Simulation summary

InMg2N [#166] by PBEsol => bulk modulus B 65 GPa